With rVV10, we obtain for orthorhombic Y₂ScInN₄ (Cmmm) an electron effective mass m* of 0.24 m0.
With rVV10, we obtain for trigonal TiSnTe₄ (P3m1) (+0.75% equibiaxial strain in (0001)) (remark: without LO-TO splitting) an ω_max(Γ) of 213 1/cm.